Simulation summary

Task: estimate the HSE06+D3 result for indium sulfide bromide in No. 31.
Answer: mean atomic volume 30.6 Å3/atom

Task: estimate the BLYP result for CoNiAg4 in No. 123 (same cell size and shape as CoNiCu4).
Answer: DOS within ~0.2 eV of EF 0.602 states/eV per atom, spin polarization near EF -45.00 % and highest spin magnetic moment among all atomic sites 1.306 Bohr magnetons

Task: estimate the r2SCAN result for Cd3ZnSe3Te in Pm (-2.4% biaxial strain in the (010) plane).
Answer: mean atomic volume 28.1 Å3/atom

Task: estimate the r2SCAN+D3(BJ) result for HfTi2S6 in No. 162 ((0001) biaxial strain, ε = -1.5%).
Answer: mean atomic volume 19.7 Å3/atom

Q: What does r2SCAN+D4 give for ordered Sr0.8Ba0.2O in No. 139?
A: The frequency of the lowest Γ-point optical mode (negative values denote imaginary frequencies) is 63.95 cm-1, the ε∞ (isotropic average) is 3.602, the mean long-wavelength refractive index is 1.898 and the birefringence (ne − no) is -0.004.

Task: estimate the r2SCAN+rVV10 result for Pt3TeSOSe3 in No. 8.
Answer: density 9.121 g/cm³, average nearest-neighbor distance 2.373 angstrom, unit-cell parameter a 12.36 angstrom, lattice parameter b 3.662 angstrom, unit-cell edge length c 8.123 angstrom and lattice angle β of the conventional cell 98.82 deg

Q: What does vdW-DF-C09 give for CuNiGe3O8 in Cm (-1.5% biaxial strain in the (100) plane)?
A: The calculated band gap Eg is 0.00 eV.

Q: What does r2SCAN give for lithium hexafluorohafnate in No. 162?
A: The unit-cell parameter a is 4.915 angstrom, the unit-cell edge length c is 4.598 angstrom, the density is 5.288 g/cm³ and the average nearest-neighbor distance is 1.996 angstrom.
Experimentally, Li2HfF6 (P-31m) has a = 4.969, c = 4.637 Å (Li2ZrF6 type).

Q: What does PBE0 give for Pb2GaNbO6 in No. 123?
A: The calculated minimum vertical band gap is 2.878 eV.

Q: What does LDA give for Pt3Ag2Cu in P-3m1 (+2% uniaxial strain along [11-20])?
A: The DOS within ~0.2 eV of EF is 0.444 states/eV per atom.

Task: estimate the SG4 result for CrB3 in No. 166 (same cell size and shape as ReB3) (remark: doubtful: the average over energy may be far from the value at the Fermi level itself, and can even change the other way).
Answer: DOS within ~0.2 eV of EF 0.394 states/eV per atom

Q: What does r2SCAN+D3(BJ) give for Bi2AsP5S12 in No. 6?
A: The density is 3.888 g/cm³, the average nearest-neighbor distance is 2.273 angstrom, the unit-cell parameter a is 11.50 angstrom, the lattice parameter b is 3.551 angstrom, the unit-cell edge length c is 11.56 angstrom and the lattice angle β of the conventional cell is 110.9 deg.

Task: estimate the HSE06 result for Ti2AgAl3 in No. 65.
Answer: bulk modulus 117 GPa

Task: estimate the r2SCAN result for V3PdN in No. 221.
Answer: bulk modulus 248 GPa

Q: What does SevenNet-0 (machine-learned potential) give for VCrW in No. 42?
A: The maximum phonon frequency at Γ (simulation cell) is 226.0 cm-1 and the enthalpy of mixing ΔH_mix from the I4/mmm end members V2W and Cr2W is -39.80 meV atom⁻¹.

Task: estimate the r2SCAN result for LuCuSi in No. 186.
Answer: formation energy -0.70 eV atom⁻¹

Task: estimate the HSE06 result for Hf2GaP in No. 194.
Answer: calculated band gap Eg 0.00 eV

Task: estimate the LDA result for NaCl-type magnesium selenide.
Answer: formation energy -1.30 eV atom⁻¹
Experiment gives it a formation enthalpy of -272 kJ/mol, or -1.41 eV/atom (NaCl type (B1), 298 K).

Task: estimate the r2SCAN result for Ba2Mg2SeS3 in No. 25 (ε_[001] = -1%, uniaxial).
Answer: static relative permittivity 13.2

Task: estimate the r2SCAN result for Al3As2Sb in Imm2 (remark: without LO-TO splitting).
Answer: maximum zone-center phonon frequency (no LO-TO splitting) 354 cm-1

Task: estimate the vdW-DF3-opt2 result for LiCo2P2 in No. 139 (same cell size and shape as MgCo2P2).
Answer: DOS within ~0.2 eV of EF 0.605 states/eV per atom

Task: estimate the PBEsol result for LaGaO2S in No. 99.
Answer: calculated band gap Eg 1.22 eV

Task: estimate the LAK result for Cu3Ni in No. 194 (remark: doubtful: it includes the strain energy of another functional's geometry).
Answer: formation energy 0.09 eV atom⁻¹

Q: What does HSE06 give for indium disilicate in No. 12?
A: The distance from oxygen to the closest atom in its first coordination shell is 1.610 angstrom and the largest O–ligand distance in the first coordination shell is 1.633 angstrom.

Q: What does r2SCAN give for ordered In0.25Al0.75 in No. 65?
A: The density is 4.388 g/cm³, the average nearest-neighbor distance is 2.914 angstrom, the unit-cell parameter a is 5.938 angstrom, the lattice parameter b is 8.563 angstrom, the unit-cell edge length c is 2.914 angstrom and the In-site bond length averaged over the 12 nearest neighbours is 2.970 angstrom.

Q: What does PBEsol give for ordered AlAs0.25Sb0.75 in No. 115 (remark: doubtful)?
A: The static relative permittivity is 13.4.

Q: What does MACE-MPA-0 (machine-learned potential) give for ordered Si0.5Ge0.125Sn0.375 in No. 38?
A: The elastic Debye temperature θD is 256.5 K.

Task: estimate the PET-OMAD-S (machine-learned potential) result for HfNiP in P-6m2.
Answer: mean atomic volume 14.1 Å3/atom

Q: What does r2SCAN give for HfTi3Zn2 in P4mm (on the lattice of HfTi3Cu2)?
A: The average nearest-neighbor distance is 2.720 angstrom and the mean distance between the Zn site and its first-shell neighbors is 2.849 angstrom.

Q: What does r2SCAN+D3(BJ)-ATM give for Ba3Sr3AsP2Br3 in No. 8?
A: The static relative permittivity is 11.8.

Task: estimate the HISS result for NbWV2Si4 in Pmm2 (on the lattice of NbWTi2Si4).
Answer: calculated band gap Eg 0.00 eV

Q: What does HSE06 give for Sr2MgWO6 in P-1?
A: The formation energy is -2.83 eV atom⁻¹.